DFT results

formula, space group, system, method, calculated electronic band gap [eV], experimental value
monoclinic Al2CaO4, #11, -, PBE0, 7.64, -
CsRbBr2, P-6m2, 1 + 1 superlattice, HSE12s, 5.16, -
ilmenite-type SnCdO3, -, "under biaxial strain of +2.4% in the (10-10) plane, other dimensions fixed", LDA, 0.87, "unstrained SnCdO3 (ilmenite, R-3): band gap 3.07 eV"
NaAgHgGeSSe3, P1, -, HSE12, 1.57, -